Computed values

DFT (LDA) gives a sheet of Hf2SnSe5Te [Cm] (2 layers) (remark: doubtful) a work function Φ of 5.68 eV.
PET-MAD-S 1.6 (machine-learned potential) predicts that Ge1 Hf1 Si2 Ti2 Zr3 [Amm2] has a bulk modulus B0 of 118 GPa.
r²SCAN+D3(BJ) gives a sheet of Bi2Sb4SeTe8 [C2/m] (2 layers) an electron affinity (EA) of 4.33 eV.
optB88-vdW predicts that Bi1 Cs1 Li1 Tl1 [R3m] has a CBM effective mass of 0.26 m_e.
DFT-HSE06 predicts that the (010) surface of TiNi2CuAl2 [Amm2] (8.5 Å film) has a calculated Eg of 0.00 eV.
DFT-HSE06 gives the (10-11) surface of La2Pd6In [P-3m1] (15.5 Å film) a calculated Eg of 0.00 eV.
DFT-r2SCAN predicts that the neutral point defect V_Ni in Cu1 Ni3 Y2 [P6_3/mmc] (36-atom cell, from the pure elements) has an E_f of 2.06 eV.
MS1 predicts that a (001)-cut slab of As2 Ni5 Sn1 (about 11 Å thick (on the ordered crystal's own axes), with P for the outermost As) has a work function Φ of 5.19 eV.
DFT-PBEsol gives a (11-20)-oriented At1 Ba1 Bi1 Sr1 surface [R3m] (7.5 Å film) a calculated minimum direct band gap of 0.403 eV.
DFT (LDA) predicts that a (110)-oriented As1 Co1 Ni1 surface [F-43m] (3.8 Å film) (remark: doubtful: it includes the strain energy of another functional's geometry) has a surface formation energy of 1.71 J/m2.
r²SCAN+D3(BJ)-ATM gives a (110)-oriented Ca2 O7 V2 surface [C2/m] (11.2 Å film) a surface formation energy of 0.70 J/m2.
PET-OMat-S (machine-learned potential) predicts that the neutral point defect V_Ga in Co1 Ga1 Rh1 Zn1 [F-43m] (32-atom cell, from the pure elements) has an E_f of 3.12 eV.
PET-MAD-S 1.6 (machine-learned potential) predicts that the neutral point defect Sc_Al in Al1 Ir1 Sc2 [P4/mmm] (32-atom cell, from the pure elements) has an E_f of 1.47 eV.
DFT (LDA) predicts that the point defect Sn_Pd in In3 Pd2 [P-3m1] (25% Sn) has a DOS near EF (about ±0.4 eV) of 0.415 states/eV per atom.
SOGGA predicts that Au6 Cd2 Mn1 [C2/m] (remark: not the ground state) has a DOS near EF (about ±0.4 eV) of 0.294 states/eV per atom, a near-EF spin polarization of -3.74 % and a max. atomic spin moment ms of 3.939 μ_B.
DFT-r2SCAN gives the point defect Mg_Al in Al1 In2 Sb3 [P1] (1 in 6) a DOS near EF (about ±0.4 eV) of 0.374 states/eV per atom.
rVV10 predicts that a sheet of Sb3AsSe6 [P21/m] (2 layers) has a cleaving energy of 0.63 J/m2.
r²SCAN+rVV10 predicts that the (11-20) surface of NaGeP [P63mc] (10.9 Å film) has an ionization energy of 3.70 eV.
vdW-DF-cx predicts that the (001) surface of Ni6AuZn5 [P2/m] (6.2 Å film) has a DOS near EF (about ±0.2 eV) of 0.815 states/eV per atom.
PET-MAD-S 1.6 (machine-learned potential) gives Y2Pt2In [P4/mbm] (remark: without LO-TO splitting) a highest-frequency Γ mode without LO–TO splitting of 193 cm-1.
optB88-vdW predicts that the (100) surface of NbWMo2 [Immm] (9.5 Å film) has a DOS near EF (about ±0.2 eV) of 0.998 states/eV per atom.
GAM gives Ca4 In15 La8 Sn1 Sr4 [R3m] a DOS near EF (about ±0.4 eV) of 0.850 states/eV per atom.
MS1 gives ordered BeHg0.5Zn1.5S3 [C2] (remark: doubtful: it includes the strain energy of another functional's geometry) a heat of formation of -0.79 eV per atom.
HISS predicts that a (100)-oriented Cd1 Hg2 Te3 surface [I-4m2] (6.9 Å film) has an ionization energy of 5.65 eV.